Relaxed structures from a DFT study of Cu on Ta's site at the 1/2⟨111⟩ 71° mixed dislocation in Ta (Im-3m)

They can include metastable forms and reference structures, such as a clean host or a free molecule. Learned potentials proposed many of the starting structures, and made any amorphous part.

The defect in the dipole's cell (CuTa413), relaxed in PBEsol with the first 225 atoms held:
414
Lattice="30.8487 0 -0.4737 1.2608 27.9065 0.4453 0 0 8.5265" pbc="T T T"
Ta 18.21 3.347 -0.18
Ta 26.488 3.178 -0.105
Ta 22.396 5.496 -0.124
Ta 30.56 5.538 -0.113
Ta 26.447 7.771 -0.126
Ta 18.468 7.927 -0.065
Ta 14.782 10.532 0.032
Ta 14.874 15.332 0.028
Ta 7.152 10.682 0.148
Ta 10.999 13.112 0.087
Ta 3.541 8.005 0.234
Ta 10.897 8.396 0.165
Ta 4.018 3.467 0.433
Ta 8.194 5.916 0.442
Ta 8.321 1.388 0.553
Ta 16.731 1.161 0.71
Ta 12.544 3.618 0.685
Ta 20.988 3.244 0.791
Ta 25.112 5.465 0.83
Ta 16.938 5.655 0.817
Ta 29.119 7.811 0.797
Ta 29.246 3.231 0.864
Ta 21.11 7.844 0.857
Ta 17.312 10.373 0.935
Ta 13.34 8.198 1.018
Ta 13.573 13.009 0.996
Ta 13.613 17.757 0.997
Ta 9.647 20.142 1.04
Ta 13.698 22.417 1.038
Ta 9.606 24.735 1.019
Ta 5.402 26.893 0.951
Ta 6.077 8.172 1.098
Ta 9.707 10.812 1.052
Ta 9.69 15.467 1.05
Ta 13.751 26.983 1.077
Ta 2.459 5.63 1.303
Ta 2.677 1.157 1.415
Ta 6.875 3.611 1.431
Ta 11.108 1.388 1.567
Ta 19.551 1.027 1.691
Ta 15.388 3.482 1.689
Ta 11.217 5.923 1.664
Ta 23.741 3.183 1.763
Ta 27.831 5.48 1.782
Ta 19.676 5.563 1.765
Ta 23.771 7.785 1.788
Ta 19.88 10.25 1.843
Ta 15.867 8.04 1.885
Ta 8.526 8.387 1.937
Ta 16.119 12.861 1.906
Ta 16.213 17.662 1.913
Ta 8.203 26.988 1.936
Ta 12.26 10.707 1.957
Ta 8.401 13.1 2.016
Ta 12.291 15.434 1.957
Ta 8.356 17.796 2.011
Ta 12.322 20.127 1.968
Ta 16.417 22.349 1.992
Ta 8.263 22.433 1.974
Ta 12.353 24.729 1.994
Ta 4.626 10.489 2.079
Ta 16.543 26.885 2.065
Ta 0.925 7.888 2.187
Ta 1.184 3.33 2.306
Ta 5.258 5.752 2.266
Ta 5.515 1.293 2.397
Ta 9.711 3.66 2.478
Ta 13.907 1.295 2.568
Ta 26.488 3.178 2.737
Ta 18.21 3.347 2.662
Ta 22.396 5.496 2.718
Ta 30.56 5.538 2.73
Ta 14.147 5.773 2.69
Ta 26.447 7.771 2.716
Ta 18.468 7.927 2.778
Ta 14.782 10.532 2.874
Ta 10.998 13.112 2.929
Ta 14.874 15.332 2.871
Ta 10.988 17.809 2.925
Ta 14.983 20.069 2.899
Ta 10.982 22.448 2.926
Ta 6.848 24.683 2.892
Ta 10.978 27.022 2.926
Ta 10.897 8.396 3.007
Ta 7.152 10.682 2.99
Ta 15.106 24.668 2.965
Ta 3.541 8.005 3.076
Ta 4.018 3.467 3.275
Ta 8.194 5.916 3.284
Ta 8.321 1.388 3.396
Ta 12.544 3.618 3.527
Ta 16.731 1.161 3.552
Ta 20.988 3.244 3.633
Ta 29.119 7.81 3.639
Ta 29.246 3.231 3.706
Ta 25.112 5.465 3.672
Ta 16.938 5.655 3.659
Ta 21.11 7.844 3.699
Ta 17.312 10.373 3.777
Ta 13.573 13.009 3.838
Ta 13.613 17.757 3.839
Ta 5.402 26.893 3.793
Ta 6.078 8.172 3.94
Ta 13.341 8.199 3.86
Ta 9.707 10.812 3.894
Ta 9.69 15.466 3.893
Ta 9.647 20.142 3.882
Ta 13.698 22.417 3.88
Ta 9.606 24.735 3.861
Ta 13.751 26.983 3.919
Ta 2.459 5.63 4.145
Ta 2.677 1.157 4.257
Ta 6.875 3.611 4.273
Ta 11.108 1.388 4.409
Ta 19.551 1.027 4.533
Ta 15.388 3.482 4.531
Ta 11.216 5.923 4.506
Ta 23.74 3.183 4.605
Ta 27.831 5.48 4.624
Ta 19.676 5.563 4.607
Ta 23.771 7.785 4.63
Ta 15.867 8.04 4.727
Ta 19.88 10.25 4.685
Ta 16.119 12.861 4.748
Ta 8.527 8.387 4.779
Ta 12.26 10.707 4.799
Ta 12.291 15.434 4.799
Ta 16.213 17.662 4.755
Ta 12.322 20.127 4.81
Ta 16.417 22.349 4.834
Ta 8.263 22.433 4.816
Ta 12.353 24.729 4.836
Ta 8.203 26.988 4.778
Ta 4.626 10.489 4.921
Ta 8.401 13.1 4.858
Ta 8.356 17.796 4.853
Ta 16.543 26.885 4.907
Ta 0.925 7.888 5.029
Ta 1.184 3.33 5.148
Ta 5.258 5.752 5.108
Ta 5.515 1.293 5.239
Ta 9.711 3.66 5.32
Ta 13.907 1.295 5.41
Ta 18.21 3.347 5.504
Ta 14.147 5.773 5.532
Ta 26.488 3.178 5.58
Ta 22.396 5.496 5.561
Ta 30.56 5.538 5.572
Ta 26.447 7.771 5.558
Ta 18.468 7.927 5.62
Ta 14.782 10.532 5.716
Ta 14.874 15.332 5.713
Ta 14.984 20.069 5.741
Ta 6.848 24.683 5.734
Ta 10.897 8.396 5.849
Ta 7.152 10.682 5.833
Ta 10.999 13.113 5.771
Ta 10.988 17.809 5.767
Ta 10.982 22.448 5.768
Ta 15.106 24.668 5.807
Ta 10.978 27.022 5.768
Ta 3.541 8.005 5.918
Ta 4.018 3.467 6.117
Ta 8.194 5.916 6.127
Ta 8.321 1.388 6.238
Ta 16.731 1.161 6.394
Ta 12.544 3.618 6.369
Ta 20.988 3.244 6.476
Ta 29.246 3.231 6.548
Ta 25.112 5.465 6.514
Ta 16.938 5.655 6.501
Ta 21.11 7.843 6.541
Ta 29.119 7.811 6.482
Ta 17.312 10.373 6.619
Ta 5.402 26.893 6.635
Ta 13.341 8.198 6.702
Ta 9.707 10.812 6.736
Ta 13.573 13.009 6.68
Ta 9.69 15.467 6.735
Ta 13.613 17.757 6.681
Ta 9.647 20.142 6.724
Ta 13.698 22.417 6.722
Ta 9.606 24.735 6.703
Ta 6.077 8.172 6.782
Ta 13.751 26.983 6.761
Ta 2.459 5.63 6.987
Ta 2.677 1.157 7.099
Ta 6.875 3.611 7.115
Ta 11.108 1.388 7.251
Ta 11.217 5.923 7.347
Ta 19.551 1.027 7.376
Ta 23.741 3.183 7.447
Ta 15.388 3.482 7.373
Ta 19.676 5.563 7.45
Ta 27.831 5.48 7.467
Ta 23.771 7.785 7.473
Ta 19.88 10.25 7.527
Ta 15.867 8.04 7.57
Ta 8.527 8.387 7.621
Ta 12.26 10.707 7.641
Ta 16.119 12.861 7.591
Ta 12.291 15.434 7.642
Ta 16.213 17.662 7.598
Ta 8.203 26.988 7.62
Ta 8.401 13.1 7.7
Ta 8.356 17.796 7.695
Ta 12.322 20.127 7.653
Ta 16.417 22.349 7.676
Ta 8.263 22.433 7.659
Ta 12.353 24.729 7.678
Ta 16.543 26.885 7.75
Ta 4.626 10.49 7.763
Ta 0.925 7.888 7.871
Ta 1.184 3.33 7.99
Ta 5.258 5.752 7.95
Ta 5.515 1.293 8.081
Ta 9.712 3.66 8.162
Ta 13.907 1.295 8.252
Ta 14.147 5.772 8.374
Ta 10.988 17.809 8.61
Ta 14.983 20.069 8.584
Ta 10.982 22.448 8.611
Ta 6.848 24.683 8.577
Ta 15.106 24.668 8.65
Ta 10.978 27.022 8.611
Ta 22.347 0.926 -0.167
Ta 30.351 10.196 -0.192
Ta 30.258 14.947 -0.204
Ta 22.479 10.16 -0.083
Ta 26.401 12.452 -0.136
Ta 22.529 14.924 -0.081
Ta 30.686 1.014 -0.037
Ta 18.664 12.718 -0.027
Ta 7.091 15.407 0.148
Ta 19.145 22.256 0.099
Ta 3.278 12.803 0.208
Ta 23.529 24.299 0.221
Ta 19.358 26.753 0.202
Ta 27.811 21.926 0.421
Ta 27.771 26.503 0.354
Ta 25.287 19.559 0.711
Ta 25.118 0.884 0.825
Ta 25.101 10.107 0.832
Ta 28.999 12.506 0.767
Ta 25.09 14.805 0.826
Ta 28.956 17.213 0.771
Ta 21.219 12.59 0.885
Ta 17.438 15.203 0.94
Ta 21.34 17.4 0.886
Ta 17.629 19.981 0.984
Ta 5.533 22.376 1.028
Ta 1.208 24.429 0.954
Ta 5.828 12.97 1.112
Ta 5.737 17.721 1.106
Ta 21.918 22.143 1.061
Ta 17.876 24.568 1.092
Ta 2.086 10.32 1.183
Ta 1.96 15.119 1.18
Ta 1.699 19.911 1.151
Ta 22.184 26.622 1.184
Ta 26.382 24.218 1.257
Ta 30.564 26.603 1.36
Ta 30.815 22.139 1.489
Ta 27.733 10.119 1.744
Ta 27.682 14.818 1.735
Ta 31.464 17.433 1.67
Ta 27.89 0.918 1.819
Ta 23.8 12.491 1.8
Ta 23.866 17.239 1.794
Ta 27.615 19.496 1.777
Ta 19.984 15.062 1.851
Ta 20.242 19.873 1.881
Ta 4.055 24.582 1.925
Ta 4.314 20.026 2.045
Ta 0.728 12.635 2.146
Ta 4.512 15.28 2.082
Ta 24.825 21.983 2.058
Ta 20.691 24.436 2.064
Ta 24.99 26.516 2.178
Ta 29.205 24.279 2.321
Ta 30.268 14.935 2.649
Ta 22.347 0.927 2.676
Ta 30.351 10.193 2.651
Ta 26.399 12.45 2.705
Ta 26.402 17.116 2.704
Ta 30.008 19.729 2.676
Ta 30.688 1.017 2.807
Ta 22.479 10.159 2.758
Ta 18.662 12.717 2.815
Ta 22.527 14.923 2.76
Ta 18.791 17.543 2.823
Ta 22.777 19.73 2.756
Ta 2.557 26.751 2.815
Ta 2.782 22.282 2.93
Ta 19.148 22.254 2.94
Ta 3.281 12.8 3.05
Ta 7.091 15.407 2.99
Ta 6.973 20.104 2.959
Ta 19.36 26.752 3.045
Ta 3.158 17.593 3.051
Ta 23.542 24.291 3.062
Ta 27.774 26.51 3.197
Ta 27.868 21.969 3.292
Ta 28.998 12.505 3.611
Ta 28.937 17.221 3.608
Ta 25.244 19.536 3.576
Ta 25.118 0.885 3.668
Ta 25.103 10.106 3.674
Ta 21.218 12.59 3.728
Ta 25.093 14.809 3.664
Ta 21.332 17.394 3.728
Ta 17.438 15.203 3.782
Ta 17.635 19.982 3.827
Ta 1.211 24.433 3.793
Ta 5.741 17.721 3.949
Ta 21.925 22.147 3.9
Ta 5.533 22.377 3.871
Ta 17.878 24.567 3.934
Ta 2.087 10.318 4.025
Ta 5.829 12.969 3.954
Ta 1.964 15.118 4.022
Ta 1.71 19.905 3.997
Ta 22.191 26.615 4.026
Ta 26.381 24.232 4.1
Ta 30.569 26.606 4.205
Ta 30.819 22.14 4.335
Ta 31.456 17.425 4.522
Ta 27.734 10.119 4.587
Ta 23.799 12.489 4.641
Ta 27.697 14.816 4.583
Ta 23.854 17.243 4.645
Ta 27.89 0.918 4.662
Ta 19.985 15.064 4.693
Ta 27.579 19.494 4.694
Ta 20.256 19.875 4.733
Ta 4.052 24.583 4.767
Ta 4.513 15.278 4.925
Ta 4.315 20.027 4.888
Ta 24.845 21.985 4.914
Ta 20.689 24.439 4.905
Ta 0.728 12.638 4.987
Ta 24.994 26.515 5.023
Ta 29.194 24.269 5.163
Ta 22.346 0.928 5.518
Ta 30.352 10.194 5.493
Ta 26.398 12.452 5.548
Ta 30.265 14.936 5.485
Ta 30.006 19.743 5.544
Ta 30.686 1.014 5.649
Ta 22.48 10.162 5.601
Ta 22.531 14.926 5.603
Ta 26.374 17.101 5.551
Ta 22.818 19.742 5.611
Ta 18.663 12.718 5.658
Ta 18.795 17.545 5.667
Ta 2.558 26.752 5.658
Ta 7.091 15.408 5.832
Ta 6.972 20.103 5.802
Ta 2.783 22.281 5.77
Ta 19.148 22.253 5.782
Ta 3.28 12.8 5.894
Ta 3.151 17.597 5.891
Ta 23.536 24.296 5.9
Ta 19.357 26.755 5.886
Ta 27.771 26.508 6.041
Ta 27.869 21.918 6.163
Ta 25.118 0.883 6.51
Ta 25.104 10.108 6.516
Ta 28.998 12.508 6.452
Ta 25.096 14.816 6.519
Ta 28.93 17.236 6.45
Ta 25.326 19.583 6.474
Ta 21.221 12.592 6.569
Ta 17.438 15.203 6.625
Ta 21.34 17.405 6.571
Ta 1.208 24.432 6.634
Ta 17.628 19.981 6.667
Ta 21.91 22.147 6.739
Ta 5.533 22.377 6.712
Ta 5.828 12.971 6.796
Ta 5.737 17.721 6.791
Ta 1.693 19.907 6.847
Ta 17.878 24.568 6.777
Ta 2.086 10.318 6.867
Ta 1.963 15.116 6.863
Ta 26.38 24.213 6.932
Ta 22.185 26.622 6.867
Ta 30.562 26.598 7.046
Ta 30.812 22.137 7.179
Ta 27.734 10.12 7.429
Ta 27.686 14.814 7.424
Ta 31.449 17.436 7.362
Ta 27.89 0.916 7.503
Ta 23.8 12.491 7.482
Ta 19.985 15.064 7.534
Ta 23.876 17.253 7.484
Cu 27.642 19.377 7.488
Ta 20.243 19.879 7.569
Ta 4.051 24.582 7.609
Ta 4.32 20.029 7.729
Ta 24.765 22.027 7.746
Ta 20.689 24.439 7.748
Ta 0.727 12.639 7.832
Ta 4.512 15.28 7.767
Ta 24.993 26.514 7.862
Ta 29.18 24.251 8.007
Ta 29.985 19.74 8.346
Ta 26.415 17.127 8.39
Ta 22.808 19.738 8.44
Ta 18.795 17.545 8.508
Ta 2.556 26.75 8.499
Ta 6.975 20.103 8.645
Ta 2.788 22.283 8.615
Ta 3.154 17.598 8.733

The defect in the dipole's cell (CuTa413), relaxed in PBEsol with the first 225 atoms held:
414
Lattice="30.8487 0 -0.4737 1.2608 27.9065 0.4453 0 0 8.5265" pbc="T T T"
Ta 30.353 10.195 -0.191
Ta 22.396 5.496 -0.124
Ta 30.56 5.538 -0.113
Ta 26.447 7.771 -0.126
Ta 18.468 7.927 -0.065
Ta 22.48 10.155 -0.084
Ta 14.782 10.532 0.032
Ta 14.874 15.332 0.028
Ta 7.152 10.682 0.148
Ta 10.999 13.112 0.087
Ta 7.092 15.407 0.147
Ta 3.541 8.005 0.234
Ta 10.897 8.396 0.165
Ta 3.28 12.8 0.208
Ta 4.018 3.467 0.433
Ta 8.194 5.916 0.442
Ta 8.321 1.388 0.553
Ta 12.544 3.618 0.685
Ta 25.112 5.465 0.83
Ta 16.938 5.655 0.817
Ta 29.119 7.811 0.797
Ta 25.105 10.104 0.831
Ta 21.11 7.844 0.857
Ta 17.312 10.373 0.935
Ta 13.34 8.198 1.018
Ta 13.573 13.009 0.996
Ta 13.613 17.757 0.997
Ta 9.647 20.142 1.04
Ta 5.534 22.376 1.026
Ta 9.606 24.735 1.019
Ta 5.402 26.893 0.951
Ta 6.077 8.172 1.098
Ta 9.707 10.812 1.052
Ta 5.829 12.969 1.112
Ta 9.69 15.467 1.05
Ta 5.74 17.719 1.105
Ta 13.751 26.983 1.077
Ta 2.086 10.318 1.183
Ta 2.459 5.63 1.303
Ta 2.677 1.157 1.415
Ta 6.875 3.611 1.431
Ta 11.108 1.388 1.567
Ta 15.388 3.482 1.689
Ta 11.217 5.923 1.664
Ta 27.736 10.117 1.745
Ta 27.831 5.48 1.782
Ta 19.676 5.563 1.765
Ta 23.771 7.785 1.788
Ta 19.88 10.25 1.843
Ta 15.867 8.04 1.885
Ta 8.526 8.387 1.937
Ta 16.119 12.861 1.906
Ta 8.203 26.988 1.936
Ta 12.26 10.707 1.957
Ta 8.401 13.1 2.016
Ta 12.291 15.434 1.957
Ta 8.356 17.796 2.011
Ta 12.322 20.127 1.968
Ta 8.263 22.433 1.974
Ta 12.353 24.729 1.994
Ta 4.626 10.489 2.079
Ta 0.728 12.636 2.148
Ta 4.515 15.278 2.082
Ta 0.925 7.888 2.187
Ta 1.184 3.33 2.306
Ta 5.258 5.752 2.266
Ta 5.515 1.293 2.397
Ta 9.711 3.66 2.478
Ta 13.907 1.295 2.568
Ta 22.396 5.496 2.718
Ta 30.56 5.538 2.73
Ta 14.147 5.773 2.69
Ta 26.447 7.771 2.716
Ta 30.353 10.195 2.651
Ta 18.468 7.927 2.778
Ta 22.48 10.155 2.758
Ta 14.782 10.532 2.874
Ta 10.998 13.112 2.929
Ta 14.874 15.332 2.871
Ta 10.988 17.809 2.925
Ta 10.982 22.448 2.926
Ta 6.848 24.683 2.892
Ta 10.978 27.022 2.926
Ta 10.897 8.396 3.007
Ta 7.152 10.682 2.99
Ta 7.092 15.407 2.989
Ta 6.974 20.103 2.959
Ta 3.541 8.005 3.076
Ta 3.28 12.8 3.051
Ta 4.018 3.467 3.275
Ta 8.194 5.916 3.284
Ta 8.321 1.388 3.396
Ta 12.544 3.618 3.527
Ta 29.119 7.81 3.639
Ta 25.112 5.465 3.672
Ta 16.938 5.655 3.659
Ta 21.11 7.844 3.699
Ta 25.105 10.104 3.673
Ta 17.312 10.373 3.777
Ta 13.573 13.009 3.838
Ta 13.613 17.757 3.839
Ta 5.402 26.893 3.793
Ta 6.078 8.172 3.94
Ta 13.341 8.199 3.86
Ta 9.707 10.812 3.894
Ta 9.69 15.466 3.893
Ta 5.74 17.719 3.947
Ta 9.647 20.142 3.882
Ta 5.534 22.376 3.869
Ta 9.606 24.735 3.861
Ta 13.751 26.983 3.919
Ta 2.086 10.318 4.026
Ta 5.829 12.969 3.954
Ta 2.459 5.63 4.145
Ta 2.677 1.157 4.257
Ta 6.875 3.611 4.273
Ta 11.108 1.388 4.409
Ta 15.388 3.482 4.531
Ta 11.216 5.923 4.506
Ta 27.831 5.48 4.624
Ta 19.676 5.563 4.607
Ta 23.771 7.785 4.63
Ta 27.736 10.117 4.587
Ta 15.867 8.04 4.727
Ta 19.88 10.25 4.685
Ta 16.119 12.861 4.748
Ta 8.527 8.387 4.779
Ta 12.26 10.707 4.799
Ta 12.291 15.434 4.799
Ta 12.322 20.127 4.81
Ta 8.263 22.433 4.816
Ta 12.353 24.729 4.836
Ta 8.203 26.988 4.778
Ta 4.626 10.489 4.921
Ta 8.401 13.1 4.858
Ta 4.515 15.278 4.924
Ta 8.356 17.796 4.853
Ta 0.925 7.888 5.029
Ta 0.728 12.636 4.99
Ta 1.184 3.33 5.148
Ta 5.258 5.752 5.108
Ta 5.515 1.293 5.239
Ta 9.711 3.66 5.32
Ta 13.907 1.295 5.41
Ta 14.147 5.773 5.532
Ta 30.353 10.195 5.493
Ta 22.396 5.496 5.561
Ta 30.56 5.538 5.572
Ta 26.447 7.771 5.558
Ta 18.468 7.927 5.62
Ta 22.48 10.155 5.601
Ta 14.782 10.532 5.716
Ta 14.874 15.332 5.713
Ta 6.848 24.683 5.734
Ta 10.897 8.396 5.849
Ta 7.152 10.682 5.833
Ta 10.999 13.113 5.771
Ta 7.092 15.407 5.831
Ta 10.988 17.809 5.767
Ta 6.974 20.103 5.801
Ta 10.982 22.448 5.768
Ta 10.978 27.022 5.768
Ta 3.541 8.005 5.918
Ta 3.28 12.8 5.893
Ta 4.018 3.467 6.117
Ta 8.194 5.916 6.127
Ta 8.321 1.388 6.238
Ta 12.544 3.618 6.369
Ta 25.112 5.465 6.514
Ta 16.938 5.655 6.501
Ta 21.11 7.843 6.541
Ta 29.119 7.811 6.482
Ta 25.105 10.104 6.515
Ta 17.312 10.373 6.619
Ta 5.402 26.893 6.635
Ta 13.341 8.198 6.702
Ta 9.707 10.812 6.736
Ta 13.573 13.009 6.68
Ta 9.69 15.467 6.735
Ta 13.613 17.757 6.681
Ta 9.647 20.142 6.724
Ta 5.534 22.376 6.711
Ta 9.606 24.735 6.703
Ta 6.077 8.172 6.782
Ta 5.829 12.969 6.796
Ta 5.74 17.719 6.789
Ta 13.751 26.983 6.761
Ta 2.086 10.318 6.868
Ta 2.459 5.63 6.987
Ta 2.677 1.157 7.099
Ta 6.875 3.611 7.115
Ta 11.108 1.388 7.251
Ta 11.217 5.923 7.347
Ta 15.388 3.482 7.373
Ta 19.676 5.563 7.45
Ta 27.736 10.117 7.43
Ta 27.831 5.48 7.467
Ta 23.771 7.785 7.473
Ta 19.88 10.25 7.527
Ta 15.867 8.04 7.57
Ta 8.527 8.387 7.621
Ta 12.26 10.707 7.641
Ta 16.119 12.861 7.591
Ta 12.291 15.434 7.642
Ta 8.203 26.988 7.62
Ta 8.401 13.1 7.7
Ta 8.356 17.796 7.695
Ta 12.322 20.127 7.653
Ta 8.263 22.433 7.659
Ta 12.353 24.729 7.678
Ta 4.626 10.49 7.763
Ta 0.728 12.636 7.832
Ta 4.515 15.278 7.767
Ta 0.925 7.888 7.871
Ta 1.184 3.33 7.99
Ta 5.258 5.752 7.95
Ta 5.515 1.293 8.081
Ta 9.712 3.66 8.162
Ta 13.907 1.295 8.252
Ta 14.147 5.772 8.374
Ta 10.988 17.809 8.61
Ta 6.974 20.103 8.643
Ta 10.982 22.448 8.611
Ta 6.848 24.683 8.577
Ta 10.978 27.022 8.611
Ta 22.343 0.928 -0.158
Ta 18.209 3.346 -0.178
Ta 30.258 14.942 -0.198
Ta 26.486 3.173 -0.105
Ta 26.4 12.457 -0.136
Ta 22.528 14.916 -0.09
Ta 30.688 1.018 -0.036
Ta 18.662 12.711 -0.027
Ta 19.161 22.251 0.097
Ta 19.365 26.746 0.205
Ta 23.545 24.311 0.259
Ta 27.762 26.505 0.357
Ta 27.936 21.993 0.473
Ta 16.731 1.161 0.712
Ta 25.113 0.883 0.833
Ta 20.988 3.244 0.793
Ta 28.997 12.508 0.769
Ta 25.095 14.825 0.827
Ta 28.936 17.228 0.763
Ta 25.191 19.606 0.765
Ta 29.243 3.228 0.864
Ta 21.222 12.583 0.884
Ta 17.434 15.196 0.939
Ta 21.312 17.378 0.878
Ta 17.625 19.984 0.975
Ta 13.698 22.417 1.038
Ta 1.228 24.446 0.955
Ta 1.702 19.905 1.147
Ta 21.937 22.141 1.085
Ta 17.889 24.561 1.097
Ta 1.962 15.114 1.179
Ta 22.183 26.616 1.198
Ta 26.393 24.253 1.292
Ta 30.573 26.615 1.361
Ta 30.845 22.157 1.49
Ta 19.555 1.026 1.696
Ta 27.685 14.822 1.743
Ta 31.464 17.423 1.677
Ta 27.89 0.922 1.824
Ta 23.741 3.181 1.765
Ta 23.804 12.487 1.796
Ta 19.98 15.05 1.847
Ta 23.841 17.242 1.779
Ta 27.553 19.526 1.805
Ta 16.214 17.66 1.911
Ta 20.229 19.868 1.865
Ta 4.061 24.583 1.925
Ta 4.318 20.024 2.043
Ta 16.418 22.348 1.991
Ta 24.876 22.045 2.138
Ta 20.706 24.435 2.074
Ta 16.545 26.883 2.067
Ta 24.984 26.515 2.193
Ta 29.215 24.292 2.325
Ta 30.258 14.944 2.644
Ta 22.348 0.928 2.685
Ta 26.488 3.178 2.738
Ta 18.21 3.347 2.663
Ta 26.401 12.454 2.707
Ta 22.527 14.911 2.75
Ta 26.383 17.129 2.718
Ta 22.764 19.72 2.708
Ta 30.006 19.74 2.655
Ta 30.69 1.02 2.807
Ta 18.662 12.713 2.814
Ta 18.781 17.535 2.814
Ta 2.565 26.756 2.816
Ta 14.984 20.068 2.899
Ta 2.787 22.282 2.926
Ta 19.159 22.252 2.945
Ta 3.156 17.594 3.045
Ta 15.108 24.667 2.967
Ta 19.359 26.75 3.049
Ta 23.542 24.29 3.091
Ta 27.778 26.528 3.214
Ta 27.86 21.993 3.311
Ta 16.731 1.16 3.554
Ta 20.989 3.243 3.637
Ta 28.997 12.509 3.611
Ta 28.935 17.228 3.609
Ta 25.197 19.578 3.616
Ta 25.113 0.884 3.676
Ta 29.245 3.229 3.709
Ta 21.223 12.578 3.725
Ta 25.096 14.821 3.672
Ta 21.315 17.373 3.719
Ta 17.433 15.197 3.781
Ta 17.626 19.98 3.817
Ta 1.227 24.443 3.794
Ta 21.96 22.119 3.916
Ta 13.698 22.416 3.88
Ta 17.892 24.559 3.942
Ta 1.961 15.114 4.021
Ta 1.699 19.908 3.99
Ta 22.181 26.624 4.035
Ta 26.377 24.236 4.132
Ta 30.575 26.615 4.206
Ta 30.833 22.158 4.326
Ta 19.552 1.023 4.538
Ta 31.462 17.425 4.518
Ta 23.742 3.18 4.608
Ta 23.804 12.487 4.639
Ta 27.685 14.824 4.587
Ta 23.843 17.214 4.623
Ta 27.884 0.919 4.664
Ta 19.978 15.043 4.687
Ta 27.558 19.524 4.672
Ta 20.218 19.865 4.708
Ta 16.213 17.66 4.754
Ta 16.419 22.348 4.833
Ta 4.061 24.584 4.767
Ta 4.318 20.025 4.884
Ta 20.714 24.414 4.923
Ta 16.546 26.882 4.909
Ta 24.824 22.042 4.965
Ta 24.992 26.505 5.046
Ta 29.211 24.297 5.173
Ta 22.347 0.92 5.527
Ta 18.212 3.345 5.506
Ta 26.401 12.454 5.55
Ta 30.258 14.941 5.486
Ta 22.738 19.654 5.539
Ta 30.014 19.742 5.496
Ta 30.688 1.019 5.648
Ta 26.488 3.176 5.581
Ta 22.526 14.91 5.596
Ta 26.371 17.148 5.564
Ta 18.663 12.712 5.657
Ta 18.779 17.532 5.656
Ta 14.983 20.068 5.741
Ta 2.565 26.756 5.658
Ta 19.157 22.247 5.784
Ta 2.787 22.282 5.768
Ta 15.107 24.666 5.808
Ta 3.156 17.594 5.887
Ta 23.541 24.307 5.935
Ta 19.367 26.744 5.893
Ta 27.948 21.986 6.15
Ta 27.768 26.514 6.051
Ta 16.733 1.158 6.396
Ta 28.935 17.225 6.446
Ta 25.116 0.884 6.518
Ta 20.99 3.24 6.478
Ta 29.245 3.229 6.549
Ta 28.997 12.508 6.454
Ta 25.095 14.822 6.514
Ta 25.169 19.664 6.494
Ta 21.223 12.58 6.568
Ta 17.433 15.197 6.622
Ta 21.31 17.364 6.571
Ta 1.226 24.443 6.638
Ta 17.622 19.981 6.66
Ta 21.979 22.103 6.745
Ta 13.698 22.416 6.722
Ta 1.706 19.905 6.833
Ta 17.89 24.56 6.782
Ta 1.961 15.114 6.863
Ta 22.191 26.599 6.889
Ta 26.352 24.201 6.972
Ta 30.574 26.613 7.047
Ta 30.839 22.157 7.175
Ta 19.553 1.024 7.377
Ta 23.741 3.178 7.449
Ta 27.683 14.825 7.427
Ta 31.465 17.425 7.361
Ta 27.886 0.916 7.508
Ta 23.804 12.487 7.482
Ta 19.978 15.045 7.531
Ta 23.839 17.251 7.468
Ta 27.575 19.496 7.487
Ta 20.219 19.864 7.549
Ta 16.213 17.66 7.596
Ta 4.06 24.584 7.609
Ta 4.319 20.024 7.726
Ta 16.42 22.348 7.677
Ta 20.72 24.411 7.762
Ta 16.545 26.883 7.751
Cu 24.812 22.087 7.858
Ta 24.988 26.496 7.88
Ta 29.21 24.288 8.008
Ta 30.007 19.746 8.343
Ta 26.374 17.144 8.402
Ta 22.743 19.723 8.392
Ta 18.779 17.535 8.5
Ta 2.567 26.757 8.5
Ta 14.985 20.069 8.583
Ta 2.787 22.282 8.609
Ta 3.156 17.593 8.729
Ta 15.109 24.667 8.651
